r²SCAN+rVV10 predicts that the (10-11) surface of RbYTe2 in P63/mmc (ending in half a plane of Y over Rb) has an isotropic surface stress f (tensile positive) of -0.1 N/m.